Calculated properties

compound & case & functional & remark & result \\
\hline
a-In–Ga–Zn–O with cation ratio In:Ga:Zn = 10:1:1 & O atom (bonded to 4 In; 3.85 Å from the defect) at an O vacancy holding one H (charge -1; as H on metal; the missing O was bonded to 4 In; nearest metals In at 1.7 Å, In at 1.9 Å, In at 2.6 Å, In at 2.6 Å and In at 4.0 Å) & LAK on r2SCAN geometries & such values missed their lab check; a learned potential made the glass; it may ionize in a larger cell; metals trap two of the electrons, and in HSE06 such forms are almost never as stable as charge +1 & oxygen-17 quadrupolar coupling C_Q 1.55 MHz \\
amorphous Ga2O3 & O atom (bonded to 3 Ga; 3.14 Å from the defect) at an O vacancy holding two H (charge +2; as one H on metal and a hydroxyl; the missing O was bonded to 3 Ga; nearest metals Ga at 1.8 Å, Ga at 1.8 Å, Ga at 2.3 Å, Ga at 2.9 Å and Ga at 3.3 Å) & r²SCAN & such values missed their lab check; a learned potential made the glass & oxygen-17 quadrupolar coupling C_Q 4.50 MHz; EFG asymmetry parameter η 0.57 \\
amorphous InZnO_x (In/Zn = 2/1) & O atom (bonded to 4 Zn at 1.91 to 1.99 Å), quenched, defect-free, sample ID 4 & r²SCAN & such values missed their lab check; a learned potential made the glass & oxygen-17 quadrupolar coupling C_Q -1.09 MHz; EFG asymmetry parameter η 0.57 \\
amorphous In-Ga oxide (In:Ga = 1:5) & O atom (bonded to 1 In and 2 Ga; to 3 Ga without the defect; 3.99 Å from the defect) at interstitial H (charge -1; as a hydroxyl; nearest metals Ga at 2.6 Å, Ga at 2.6 Å, Ga at 2.7 Å, Ga at 2.8 Å and Ga at 3.0 Å) & HSE06 on r2SCAN geometries & such values missed their lab check; a learned potential made the glass; metals trap two of the electrons, and in HSE06 such forms are almost never as stable as charge +1; includes a lasting rearrangement of the glass & oxygen-17 quadrupolar coupling C_Q 2.48 MHz \\
a-In–Ga–Zn–O with cation ratio In:Ga:Zn = 3:1:1 & O atom (bonded to 2 In and 1 Ga; 3.91 Å from the defect) at an O vacancy with one H 3.9 Å away (charge -1; as H on metal; the missing O was bonded to 2 In and 1 Zn; the metals nearest to the vacant site are Ga at 1.1 Å, Zn at 1.8 Å, Zn at 2.0 Å, In at 3.3 Å and Zn at 3.4 Å) & LAK on r2SCAN geometries & such values missed their lab check; a learned potential made the glass; it may ionize in a larger cell; metals trap two of the electrons, and in HSE06 such forms are almost never as stable as charge +1 & oxygen-17 quadrupolar coupling C_Q 5.16 MHz \\
amorphous InGaO_x (In/Ga = 2/1) & O atom (bonded to 2 In and 1 Ga; to 3 In and 1 Ga without the defect; 2.74 Å from the defect) at interstitial H (charge -1; as H on metal; nearest metals In at 1.8 Å, In at 1.9 Å, In at 2.9 Å, In at 3.0 Å and Ga at 3.7 Å) & HSE06 on r2SCAN geometries & such values missed their lab check; a learned potential made the glass; usually not the lowest form at this charge & oxygen-17 quadrupolar coupling C_Q 5.83 MHz \\
amorphous Ga-Zn oxide (Ga:Zn = 1:5) & O atom (bonded to 1 Ga and 3 Zn; 3.49 Å from the defect) at an O vacancy holding one H (charge -1; as H on metal; the missing O was bonded to 4 Zn; nearest metals Zn at 1.6 Å, Zn at 1.7 Å, Zn at 1.7 Å, Zn at 2.2 Å and Zn at 3.5 Å) & LAK on r2SCAN geometries & such values missed their lab check; a learned potential made the glass; metals trap two of the electrons, and in HSE06 such forms are almost never as stable as charge +1 & oxygen-17 quadrupolar coupling C_Q -2.73 MHz \\
amorphous In-Ga-Zn oxide (In:Ga:Zn = 2:3:1) & O atom (bonded to 1 In, 2 Ga and 1 Zn; 3.74 Å from the defect) at an O vacancy with one H 5.5 Å away (charge +1; as H on metal; the missing O was bonded to 1 In and 2 Ga; the metals nearest to the vacant site are Ga at 1.8 Å, Ga at 2.1 Å, In at 2.3 Å, Ga at 2.8 Å and Ga at 3.3 Å) & HSE06 on r2SCAN geometries & such values missed their lab check; a learned potential made the glass & oxygen-17 quadrupolar coupling C_Q 4.22 MHz \\
amorphous InZnO_x (In/Zn = 1/2) & O atom (bonded to 2 In and 2 Zn; 3.27 Å from the defect) at interstitial H (charge -1; as H on metal; nearest metals Zn at 1.8 Å, In at 2.0 Å, In at 2.1 Å, Zn at 2.9 Å and Zn at 2.9 Å) & LAK on r2SCAN geometries & such values missed their lab check; a learned potential made the glass; usually not the lowest form at this charge; includes a lasting rearrangement of the glass & oxygen-17 quadrupolar coupling C_Q 1.64 MHz \\
a-In–Ga–Zn–O with cation ratio In:Ga:Zn = 1:4:1 & O atom (bonded to 3 Ga; to 4 Ga without the defect; 3.64 Å from the defect) at an O vacancy (charge +2; the missing O was bonded to 2 Ga and 1 Zn; nearest metals Ga at 1.6 Å, Ga at 2.4 Å, Zn at 2.7 Å, Ga at 3.0 Å and Ga at 3.5 Å) & LAK on r2SCAN geometries & such values missed their lab check; a learned potential made the glass; includes a lasting rearrangement of the glass & oxygen-17 quadrupolar coupling C_Q 5.64 MHz \\
amorphous InZnO_x (In/Zn = 1/1) & O atom (bonded to 3 In and 1 Zn; 2.84 Å from the defect) at interstitial H (charge -1; as a hydroxyl; nearest metals In at 2.5 Å, In at 2.7 Å, In at 2.8 Å, In at 2.8 Å and In at 3.1 Å) & r²SCAN & such values missed their lab check; a learned potential made the glass; it may ionize in a larger cell; metals trap two of the electrons, and in HSE06 such forms are almost never as stable as charge +1; the sign means little, as η is near 1 & oxygen-17 quadrupolar coupling C_Q 1.21 MHz; EFG asymmetry parameter η 0.97 \\
amorphous GaZnO_x (Ga/Zn = 1/1) & O atom (bonded to 2 Ga and 1 Zn; 3.24 Å from the defect) at interstitial H (charge +1; as a hydroxyl; nearest metals Ga at 2.4 Å, Ga at 2.5 Å, Ga at 2.6 Å, Zn at 2.9 Å and Zn at 3.1 Å) & r²SCAN & such values missed their lab check; a learned potential made the glass; includes a lasting rearrangement of the glass & oxygen-17 quadrupolar coupling C_Q 5.40 MHz; EFG asymmetry parameter η 0.44 \\
amorphous GaZnO_x (Ga/Zn = 2/1) & O atom (bonded to 2 Ga and 2 Zn; 3.16 Å from the defect) at an O vacancy holding one H (charge +1; as H on metal; the missing O was bonded to 3 Ga; nearest metals Ga at 1.7 Å, Ga at 2.1 Å, Ga at 3.0 Å, Ga at 3.0 Å and Zn at 3.1 Å) & LAK on r2SCAN geometries & such values missed their lab check; a learned potential made the glass & oxygen-17 quadrupolar coupling C_Q 3.01 MHz \\
a-In–Ga–Zn–O with cation ratio In:Ga:Zn = 2:1:3 & O atom (bonded to 4 In; 3.83 Å from the defect) at an O vacancy holding two H (charge +2; as one H on metal and a hydroxyl; the missing O was bonded to 3 In and 1 Zn; nearest metals In at 2.0 Å, Zn at 2.3 Å, In at 2.4 Å, In at 2.8 Å and Zn at 2.8 Å) & r²SCAN & such values missed their lab check; a learned potential made the glass & oxygen-17 quadrupolar coupling C_Q -2.54 MHz; EFG asymmetry parameter η 0.11 \\
amorphous GaZnO_x (Ga/Zn = 5/1) & O atom (bonded to 3 Ga; 3.74 Å from the defect) at interstitial H (charge -1; as a hydroxyl; nearest metals Ga at 2.3 Å, Ga at 2.4 Å, Ga at 2.4 Å, Zn at 2.7 Å and Ga at 3.1 Å) & HSE06 on r2SCAN geometries & such values missed their lab check; a learned potential made the glass; metals trap two of the electrons; includes a lasting rearrangement of the glass & oxygen-17 quadrupolar coupling C_Q 6.47 MHz \\
a-In–Ga–Zn–O with cation ratio In:Ga:Zn = 5:1:6 & O atom (bonded to 1 In, 1 Ga and 2 Zn; 2.82 Å from the defect) at an O vacancy with one H 2.0 Å away (charge -1; as H on metal; the missing O was bonded to 1 In, 1 Ga and 1 Zn; the metals nearest to the vacant site are Zn at 1.6 Å, Ga at 1.7 Å, In at 2.3 Å, Zn at 3.4 Å and In at 3.4 Å) & HSE06 on r2SCAN geometries & such values missed their lab check; a learned potential made the glass; it may ionize in a larger cell; metals trap two of the electrons, and in HSE06 such forms are almost never as stable as charge +1 & oxygen-17 quadrupolar coupling C_Q 2.29 MHz \\